## Ru in Fm-3m, shear plane (001), shear direction [110], remaining stresses zero
DFT-r2SCAN results
shear modulus G at small strain: 256 GPa

## gas-phase dissociative ionization e⁻ + Ru(NMe2)3 → Ru(NMe2)2 + NMe2⁺ (rearranged) + 2 e⁻
r²SCAN-D4//ωB97X-D3(BJ) results
remark: not checked against measurements
thermochemical onset at 0 K: 8.95 eV

## As vacancy with added F near the Al2O3/As-terminated In0.5Ga0.5As(001) interface, top interface Al2O3/In0.5Ga0.5As(001) with As termination, no. 1, 1.1 Å on the In0.5Ga0.5As side
DFT-r2SCAN results
remark: one site in one model; shallow levels aren't counted
sole stable charge state within the In0.5Ga0.5As band gap: 2 e

## cleavage of AlClF* into AlCl* + F* on a D0₂₃ ZrAl3(110) slab terminated by Al
r²SCAN+rVV10//rev-vdW-DF2 results
remark: this method puts whole depositions too far uphill
reaction energy E_rxn, non-interacting separate adsorbates: 0.24 eV

## non-crystalline Ga-Zn oxide of metal composition Ga:Zn = 1:1, O atom (bonded to 1 Ga and 2 Zn; 2.71 Å from the defect) at an O vacancy with one H 3.9 Å away (charge -1; as H on metal; the missing O was bonded to 3 Ga; the metals nearest to the vacant site are Ga at 1.3 Å, Ga at 1.5 Å, Zn at 1.8 Å, Zn at 3.2 Å and Zn at 3.3 Å)
HSE06 on r²SCAN geometries results
remark: such values missed their lab check; a learned potential made the glass; metals trap two of the electrons
electric quadrupole coupling constant C_Q of the O-17 nucleus: 4.80 MHz

## adsorbed CO2 on clean InP(110), associative (non-dissociative) adsorption at 0.68 nm⁻²
r²SCAN+rVV10 results
remark: this method missed its lab check
adsorption energy (negative if bound): -0.39 eV

## RuTi in Pm-3m, cadmium diffusion by exchange with a vacancy, substituting for Ti, as a complex with a vacant Ti site
DFT-r2SCAN results
remark: not checked against measurements; an upper bound; activation energies built on it missed their lab check
Em (3D): 2.54 eV
maximum saddle-point energy of the dopant-moving jumps, with the lowest dopant–vacancy pair as zero: 2.25 eV

## t-Hf0.5Zr0.5O2 (100) slab in vacuum (P42/nmc, 8 cation layers), cations ordered in alternating Hf and Zr planes, 3 HF added to each face of the 37 Å² surface cell, Miller indices for a 3.6 × 3.6 × 5.2 Å cell
one-shot HSE06 on r²SCAN+rVV10 orbitals and geometries results
remark: not checked against measurements; it may have no barrier to the lower form; only metastable
E_surf (mean of both faces, relative to the crystal and free HF at 0 K): -0.84 J/m2
excess energy over the bulk monoclinic (P21/c) polymorph and free HF molecules at 0 K: -116.3 meV per cation

## MgO in Fm-3m, magnesium-site lithium paired with interstitial hydrogen, charge -1, spin 1/2, about C3v symmetry, nucleus: Li with 1 H at 1.69 Å and 3 O at 2.00 Å, part of the defect, 1.69 Å from the atom with the most spin
DD-PBE0 on HSE06 geometries results
remark: this charge is never the stable one
a_iso(⁷Li): 19.9 MHz
axial component b of the ⁷Li hyperfine tensor (A∥ = A_iso + 2b): 4.22 MHz
e²qQ/h for ⁷Li: -0.05 MHz
site spin magnetisation (Voronoi-cell integration): 0.012 electrons

## TaI2 on Al-terminated Al3Ta(110) with 9.3 C atoms per nm² preadsorbed, periodic surface cell of 1.4 square nanometres
rev-vdW-DF2 results
remark: the surface itself rearranges; the layer rearranges into a lower form than its reference; a pose with a barely broken bond is lower; an adsorbed state may be short-lived; the layer has a lower arrangement that the search missed; the search may have missed a lower arrangement of the layer; may include a further rebuilding of the surface
minimum adsorbate–surface Ta–Al distance: 2.66 Å
shortest Ta_ads–Ta_surf distance: 2.90 Å
minimum adsorbate–surface I–Al distance: 2.65 Å
r_max(Ta–I), adsorbate-internal bonds: 3.29 Å

## amorphous In-Ga-Zn oxide (In:Ga:Zn = 1:4:1), O atom (bonded to 3 Ga; 2.99 Å from the defect) at interstitial H (charge -1; as H on metal; nearest metals Ga at 1.6 Å, Zn at 2.7 Å, Ga at 3.1 Å, Ga at 3.2 Å and Zn at 3.3 Å)
HSE06 on r²SCAN geometries results
remark: such values missed their lab check; a learned potential made the glass; usually not the lowest form at this charge
electric quadrupole coupling constant C_Q of the O-17 nucleus: 5.10 MHz

## Rh in Fm-3m, decohesion at a (111) layer of rhenium atoms substituting for rhodium, rhenium sheet concentration 4.0/nm², equivalent to 1 in every 4 primitive planar cells, neutral supercell, split at an interlayer distance of 2.19 Å
DFT-r2SCAN results
remark: not checked against measurements; r2SCAN probably overstates the clean faces' magnetism
change in rigid work of separation per Re atom relative to the pure crystal: 0.69 eV
σ_max of the rigid traction–separation curve: 37.7 GPa
peak traction change Δσ_max/σ_max,0 relative to the pure crystal: 9.1 %

## SiH2I/N(CH3)2-covered tetragonal WSi2(112) (Si-terminated, 4.0 N(CH3)2/nm²), periodic surface cell of 1.24 square nanometres
rev-vdW-DF2 results
remark: this method missed its lab check on clean surfaces
ΔEf (vs. SiH4(g), HI(g), H2(g)): -1.22 eV

## pristine (111) facet of Al, ordered monolayer of the phosphonic acid C8H19O3P (R-PO(OH)2 → RPO3H* + ½ H2, R = octyl), grafting density 4.84 molecules/nm², 1 per simulation cell
r²SCAN+rVV10 on rev-vdW-DF2 geometries results
remark: not checked against measurements
substrate work function before coating: 4.21 eV

## gas-phase dissociation Co(EtCp)(OH) → Co(OH) + EtCp
PBE0-D3(BJ)//ωB97X-D3(BJ) results
remark: not checked against measurements
D_0: 3.44 eV

## F diffusion along the coincidence interface of Cu(111) with bcc Ta(110), matched at 14:10 surface cells, rotated by 10.2°, Ta strained by 3.1% and -2.7%
RPBE results
remark: the same calculation in r2SCAN missed its lab check; an idealized interface
energy difference between substitutional F and the most stable state of F there: 0.29 eV
relative stability of the F_Cu–V_Cu pair (energy above the most stable F state there): 0.19 eV
relative energy of interstitial F, referenced to the most stable F state there: 0.00 eV

## dissociation of adsorbed CH3CH2CH3 into CH3CH2CH2* and H* on Si-terminated Mo5Si3(110)
harmonic transition-state theory on r²SCAN+rVV10//rev-vdW-DF2 results
remark: the same calculation in rev-vdW-DF2 missed its lab check on barriers
decadic logarithm of the forward rate coefficient in s⁻¹ at 200 °C: 2.0
decadic logarithm of the forward rate coefficient in s⁻¹ at 300 °C: 3.6
decadic logarithm of the forward rate coefficient in s⁻¹ at 400 °C: 4.8
lg(k_rev/s⁻¹) at 300 °C, site-normalised, unit coverages: 1.5
base-10 logarithm of the reactive sticking coefficient at 300 °C: -8.6

## GaN(10-10) terminated by Ga–NH2 and N–H groups (one per surface Ga and N, respectively), reaction N-GaCl2* + NH3 → N-GaCl(NH2)* + HCl (co-reactant's ligand exchange; following N-H* + GaCl3 → N-GaCl2* + HCl; the grafted Ga is bonded to one N and one NH2 of the surface), computational cell spanning 0.99 nm^2
r²SCAN+rVV10 results
E_HOMO − E_vac of the slab before the reaction step: -5.79 eV
lowest unoccupied energy level of the starting slab with respect to vacuum: -3.22 eV
slab HOMO energy vs. vacuum after reaction (any gas-phase product removed): -5.32 eV
E_LUMO of the reacted slab vs. vacuum (any gas-phase product removed): -2.76 eV

## OH-covered amorphous SiO2 (4.1 nm⁻²), etch step (*O)2SiF2 + HF(g) + NH3(g) → (*O)SiF3 + *OH + NH3(g) (HF breaking the Si-O back bond, with NH3 as the proton's relay; once the site has reacted with 1 HF), starting geometry around one Si atom: Si-F bonds of 1.57 and 1.57 Å, Si-O bonds of 1.61 and 1.61 Å, in a cell of 1.45 nm²
ωB97M-V//r²SCAN+rVV10 with a CCSD(T) cluster correction results
remark: not checked against measurements; one patch of a glass that a learned potential made; one site of one small amorphous model; the surface is metastable, as it has a lower form
ΔE_rxn (separated reactants → separated products): -0.30 eV
energy of reaction from the isolated reactants to the adsorbed products, without desorption: -0.97 eV

## Al(iPr-amd)(C2H5) adsorbed on the aluminum-terminated Ni2Al3(10-11) slab, iPr-amd: N,N'-diisopropylacetamidinate
rev-vdW-DF2 results
ΔΦ_ads at an area of 1.93 nm² per adsorbate: -0.45 eV
largest harmonic frequency of the adsorbed species: 3048 cm-1

## gas-phase ligand exchange via proton transfer NbI5 + CH3CH(CH3)OH → Nb(CH3CH(CH3)O)I4 + HI
ωB97M-V//ωB97X-D3(BJ) results
remark: this method missed its lab check on activation energies
activation enthalpy at 298 K relative to the separated reactants on the singlet surface: -6.6 kJ/mol

## t-HfO2:Er (P42/nmc) with 6.25% Er on the cation sublattice and 1.56% charge-compensating V_O on the O sublattice, polar-phase (111) in-plane lattice, ε∥ = -2%, this phase in its lowest-energy epitaxial orientation, single quasirandom Hf30Er2O63 supercell
DFT-r2SCAN results
remark: the same calculation in r2SCAN+rVV10 missed its lab check; the tetragonal cell is distorted, and is tetragonal only on average
relative energy with respect to the ferroelectric Pca2_1 film: 19.0 meV per formula unit

## polar orthorhombic (Pca21) Hf0.75Zr0.25O2 with Si on 6.25% of the cation sites, relaxed lattice parameters and positions (zero stress), one Hf23Zr7Si2O64 SQS, no configurational averaging
r²SCAN+rVV10 results
mean qB(Si): 3.30 e
mean qB(Hf): 2.73 e
mean qB(Zr): 2.69 e
mean qB(O): -1.38 e

## Pca2_1 ZrO2 (111) slab in vacuum (5 cation layers), top and bottom surfaces each with 2 NH replacing oxygen per 46 Å² cell, polar direction c
r²SCAN+rVV10 results
remark: not checked against measurements
(d_2,3 − d_bulk)/d_bulk for cation planes numbered from the +P face: 0.4 %
(d_3,4 − d_bulk)/d_bulk for cation planes numbered from the +P face: -0.6 %
(d_4,5 − d_bulk)/d_bulk for cation planes numbered from the +P face: -0.2 %

## pristine (111) facet of Ni, ordered monolayer of the carboxylic acid C7H5F9O2 (R-COOH → RCOO* + ½ H2, R = 1H,1H,2H,2H-perfluorohexyl), grafting density 3.21 molecules/nm², 1 per simulation cell
BEEF-vdW on rev-vdW-DF2 geometries results
remark: this kind of calculation missed its lab check; such changes were mostly too negative
change in work function after coating (Δφ): 0.76 eV

## Mo-site-doped 2H-MoTe2 (P63/mmc) with an atomic ratio Ta/(Mo + Ta) of 4.17% (5.4×10²⁰ cm⁻³), layered bulk, ordered array of neutral dopants, undoped r2SCAN+rVV10 cell
r²SCAN on r²SCAN+rVV10 geometries results
remark: the same calculation in HSE06 missed its lab check
change in conductivity effective mass on including SOC (pristine host, rigid-band model, same hole density): -1 %

## θ-TaN(0001) terminated by a full layer of NH at the sites of the next N layer, reaction N-H* + Hf(NMe2)4 → N-Hf(NMe2)3* + HNMe2 (first ligand exchange), 0.89 nm² simulation cell
r²SCAN+rVV10 results
remark: not checked against measurements; includes a rearrangement after desorption; its electronic state is in doubt
energy of desorption of the gaseous product: -0.24 eV

## wurtzite AlN in P63mc, nitrogen-site carbon paired with aluminum-site zinc, in the q = 0 charge state
DFT-r2SCAN results
remark: the ground state's spin is unsure
average Bader charge of 3 Al atoms 2.4 Å from the defect center: 2.39 e
average Bader charge of 3 N atoms 2.5 Å from the defect center: -2.17 e
Bader charge of one Al atom 3.3 Å from the defect center: 2.42 e
average Bader charge of 3 N atoms 3.9 Å from the defect center: -2.36 e
average Bader charge of 3 Al atoms 3.9 Å from the defect center: 2.41 e
Bader charge of one N atom 4.0 Å from the defect center: -2.40 e

## β-Si3N4, silicon-site phosphorus, relaxed off-site P, interstitial–vacancy-like configuration, defect charge -3
DFT-r2SCAN results
minimum principal value of the onsite force-constant tensor Φii of the phosphorus atom: 11.0 eV/Å²
intermediate principal on-site spring constant k_mid of phosphorus: 18.0 eV/Å²
on-site force constant of P along the stiffest direction: 27.5 eV/Å²

## bulk SrF2 crystal in Fm-3m, etch reaction SrF2(s) + CO(g) → SrF2(CO)(g)
HSE06-D3(BJ)//r²SCAN+rVV10 results
remark: only r2SCAN+rVV10 has a lab check's verdict
overall ΔE per removed atom: 4.29 eV

## a free-standing (100) film of 6 cation layers cut from rutile (P42/mnm) SnO2, 2×1 cell, with 1 × (O added as a peroxide) on each face per 30 Å² cell
r²SCAN+rVV10 results
remark: not checked against measurements
surface mean bond length of peroxide O coordinated to 2 cations: 2.14 Å
average Bader charge of peroxo O coordinated by 2 cations at the surface: -0.71 e

## rhombohedral LaAlO3 in R-3c, N on O's site, net spin 1 μB at charge +2 and 2 μB at charge +1, in a metastable form at charge +1
DD-r²SCAN results
remark: one charge is never the lowest (negative U)
E(+/2+) - E_VBM: 5.13 eV
E_CBM - E(+/2+): 1.12 eV